* lanthanum zinc oxide (La2ZnO4) (P-1, no. 2), O-site As (site 4 of 4), 1/16 substitution: DFT (PBEsol) ΔE_sub 4.41 eV